DFT results

compound; space group; system; method; remark; result
gas-phase dissociation GaMe3 → GaMe2 + CH3; -; -; PBE0-D3(BJ)//ωB97X-D3(BJ); not checked against measurements; bond dissociation energy at 0 K 3.13 eV
interstitial H near the interface of nitrided SiO2 on the polar faces of 4H-SiC; -; 1.0 Å into the 4H-SiC from interface 1, the Si face, (0001), of 4H-SiC against nitrided SiO2, bonded to 1 C + 1 Si at charge +1, bonded to 2 Si at charge -1; TASK; "one site in one model; its depth differs with its charge; the same calculation in HSE06 missed its lab check"; effective correlation energy U (charge 0) -0.73 eV
elementary step NH* + O* → OH* + N* on CoAl(110) with mixed Al/Co termination; -; -; rev-vdW-DF2; not checked against measurements; reaction energy (each species adsorbed separately) 0.46 eV
clean TiN (100) facet; -; "reaction HexSH → C6H13S* + H* (by S-H scission, with the H going to the surface's N; HexSH = hexanethiol), 1.16 nm² surface unit cell, gas-phase pressure of 10 Pa"; transition-state theory on r2SCAN+rVV10; "this method missed its lab check on sticking probabilities; crowded by its periodic images"; "log10 of the prefactor of the reaction from the adsorbed state in s⁻¹ (250 °C) 12.8; log10 of the rate constant of the reaction from the adsorbed state in s⁻¹ (250 °C) 11.2"
H2O adsorbed on the amorphous Al2O3 surface carrying 7.2 OH per square nanometre; -; molecular adsorption, coverage 0.90 nm⁻²; RPBE-D3//r2SCAN+rVV10; "not checked against measurements; one small patch, and a learned potential made the glass; the surface is metastable, as it has a lower form"; adsorption energy (negative if bound) -0.72 eV
aqueous cleavage of the Si-Ge bond of Si(OSiH3)2(GeH3)-GeH3 (a cluster model of SiGe under its native oxide) by F⁻; -; associative attack at 1 molar etchant, with 3 more water molecules included explicitly; ωB97M-V/SMD//B3LYP-D4; "this method missed its lab check; in ωB97M-V/SMD it lies below a neighboring minimum, so is no barrier from that side"; "Gibbs energy of the first transition state relative to the separated reactants (Si-F forms, 25 °C) 31.5 kJ/mol; Gibbs energy of the third transition state relative to the separated reactants (Si-O forms, 25 °C) 33.1 kJ/mol; Gibbs energy of the fourth transition state relative to the separated reactants (H transfer, 25 °C) 32.5 kJ/mol"
BaCuBi; P63/mmc, #194; crystal structure from r2SCAN; LAK + Boltzmann transport with a constant mean free path; "the same calculation in r2SCAN missed its lab check; without dispersion, so weakly bound layers or chains may lie too far apart; its Fermi surface is small, so slight doping could change this greatly; it has a gap, or nearly one, in some functional, so may be no metal; so anisotropic that a polycrystal's value can lie far from the mean"; "apparent carrier density from the size of the mean Hall coefficient at 295 K 0.00802 ×10²² cm⁻³; Hall mobility at 295 K per nm of mean free path 5.95 cm²/(V s)"
180° polarization domain wall with (100) as its wall plane in ferroelectric tetragonal PbTi0.500Hf0.500O3; -; one random 180-site configuration; HSE06 on r2SCAN+rVV10 geometries; not checked against measurements; wall energy 95 mJ/m²
(0001) surface of β-Si3N4 bearing 6.0 NH2 and 6.0 NH per square nanometer; -; "band of the torsion of NH2 bonded to Mo (one mode per cell) at the reacting site after the step N-MoCl4* + NH3 → N-MoCl3(NH2)* + HCl (earlier: MoCl5 binds at N-H and loses Cl as HCl; one surface proton had also moved), supercell cross-section 1.5 nm²"; DFT (PBEsol); "not checked against measurements; the product may have lower forms; less sure, as it couples to atoms that were held"; infrared intensity (per cell, field normal to the surface) 13 km/mol
mono-Cl-terminated Si(100)-(2×1) (one Cl bonded to each dimer atom); -; "etch step (*Si)SiCl3 → *SiCl + SiCl2(g) (SiCl2 leaving; once the site has reacted with 2 HCl), 1.18 nm^2 surface supercell"; ωB97M-V//r2SCAN+rVV10; "r2SCAN+rVV10 missed its lab check on barriers; includes the strain of a crowded layer"; "activation barrier 1.78 eV; reverse barrier (from the adsorbed products) 0.94 eV"
α-cristobalite SiO2(101) (4.9 single silanols/nm²); -; ordered monolayer of the silanetriol C6H8O3Si (O-H* + R-Si(OH)3 → O-Si(OH)2R* + H2O, R = phenyl), coverage 4.9 molecules nm⁻², 2 per surface cell; optB88-vdW on rev-vdW-DF2 geometries; "not checked against measurements; the silanes aren't cross-linked; includes a rearrangement of the surface"; reaction energy per molecule (from the uncoated surface and the gas, negative if favourable) -1.11 eV
one O atom on unsupported pristine monolayer MoS2 in the 1H phase; -; -; transition-state theory on HSE06-D3(BJ) on r2SCAN+rVV10 geometries; "not checked against measurements; bonds of the sheet break open; rough, by a factor of ten or more; no tunnelling"; "log10 of the rate of crossing the barrier through the sheet in s⁻¹ (from where it lands, 25 °C) -52.5; log10 of the rate of crossing the barrier through the sheet in s⁻¹ (from where it lands, 400 °C) -16.3"
a free-standing (100) film of 6 cation layers cut from non-polar orthorhombic (Pbcn) HfO2; -; indexed on a 4.9 × 5.7 × 5.2 Å cell, in-plane lattice relaxed, with areas as cut, bare; one-shot HSE06 on r2SCAN+rVV10 orbitals and geometries; "not checked against measurements; the k-mesh can miss a band edge"; "ionisation energy (mean of both faces) 8.62 eV; electron affinity (mean of both faces) 2.74 eV; theoretical band gap (counting any surface states) 5.9 eV"
the gas-phase dissociative ionization e⁻ + ZrCl3(OSiH3) → ZrCl2(OSiH3) + Cl⁺ + 2 e⁻; -; -; r2SCAN-D4//ωB97X-D3(BJ); not checked against measurements; thermochemical threshold energy at 0 K 18.05 eV
AbbA BcA stacking configuration of the parallel SnS2-on-GaSe bilayer; -; stacking written from the bottom layer up, anion sites capitalized, lattice mismatch fully accommodated by strain; r2SCAN+rVV10; not checked against measurements; "valence band maximum relative to the vacuum above (at 0.24 of the way from Γ to K) -6.132 eV; share of the valence band maximum on layer 1 from the bottom 93 %; share of the valence band maximum on layer 2 from the bottom 7 %; conduction band minimum relative to the vacuum above (at M) -5.245 eV; share of the conduction band minimum on layer 1 from the bottom 3 %; share of the conduction band minimum on layer 2 from the bottom 97 %"
elementary step *N2H4 → 2 *NH2 on Mo(110) in the presence of 2.7 preadsorbed CH2CHCH2 species per nm²; -; cell cross-section 1.12 nm^2; harmonic transition-state theory on r2SCAN+rVV10//rev-vdW-DF2; the same calculation in rev-vdW-DF2 missed its lab check on clean surfaces' barriers; "log10 of the forward rate constant in s⁻¹ (200 °C) 11.5; log10 of the forward rate constant in s⁻¹ (300 °C) 11.9; log10 of the forward rate constant in s⁻¹ (400 °C) 12.1; log10 of the backward rate constant in s⁻¹ (300 °C, per site at unit coverages) -16.7"